DFT results

CuAlS₂ with Mg impurities at 10^15 cm⁻³, obtained under growth conditions of T = 950 °C, anion share 1 and Cu share 1 by HSE (33% exact exchange) defect energies with mass action → log₁₀ of the concentration of compensating charges in cm⁻³ 17.28, thermodynamic supersaturation -1.09 eV
Be₄P₆N₁₂Se (I4̄3m, No. 217) by r2SCAN meta-GGA → mass density 3.22 g cm⁻³, cohesive energy per atom 5.03 eV atom⁻¹
ZnSe grown at 600 °C (anion share 1) with Li at a doping level of 10^19 cm⁻³ by VASP (PBEsol) (remark: in holes, at the solubility limit) → doping limit in cm⁻³ (log10) 19.48
Cu₂SO₄ (Fddd, No. 70), face: (0 1 0) by PET-OMat, on slabs that it relaxed and DFT didn't → average surface energy of the equilibrium crystal shape from slabs relaxed only with a machine-learning potential 0.13 J/m2, percentage of total facet area on the dominant form of the equilibrium habit, from slabs relaxed by a machine-learned force field (MLFF) alone 54 %, Wulff shape flatness (slabs relaxed with an MLIP only) 1.32, Wulff shape elongation (slabs relaxed with an MLIP only) 2.31, sphericity Ψ of the Wulff construction from MLIP-relaxed slabs without DFT relaxation 0.77, {010} area fraction of the Wulff shape (slabs relaxed by MLIP only) 41 %
Sc₅Li₄Po₆Te₄ (P3̄m1, No. 164) by r²SCAN+rVV10 → E_f -1.2 eV atom⁻¹
U₂Sb₃As (P4̄m2, No. 115) by r2SCAN meta-GGA → E_f -0.6 eV atom⁻¹
Sr4P6N12S (I-43m) by r2SCAN meta-GGA → computed band gap Eg 4.1 eV
ReTeSe (P1̄, No. 2) by HSE06 hybrid DFT → computed band gap Eg 1.2 eV
wolframite-type TaScO₄ by HSE06 hybrid DFT → computed band gap Eg 5.8 eV
GaSe grown at 700 °C (anion share 1) with Cd at a doping level of 10^17 cm⁻³ by VASP (PBEsol) (remark: in holes, at the solubility limit) → doping limit in cm⁻³ (log10) 17.62
Ca3AuN (Pm-3m), (310) surface by r²SCAN+rVV10 → surface energy σ 0.9 J/m2
spinel Al₂CdS₄ by HSE06 hybrid DFT → computed band gap Eg 3.5 eV [observed: Al2CdS4 (tetragonal, I-4): band gap 4.2 eV (approximate)]
barium gadolinium yttrium oxide (Ba₃Gd₂Y₂O₉) (R3, No. 146) by r2SCAN meta-GGA → average volume per atom 17 A^3/atom
magnesium scandium aluminum oxide (MgScAlO₄) (P2/m, No. 10) by r²SCAN+U, scaled to measurement → r2SCAN+U ²E → ⁴A₂ transition energy of Mn⁴⁺ 1.91 eV
scandium osmium germanide (ScOsGe) (P6̄2m, No. 189) by r2SCAN meta-GGA → E_f -0.7 eV atom⁻¹
ThN₂H₂ (P2₁/c, No. 14) by HSE06 hybrid DFT → computed smallest direct gap 3.89 eV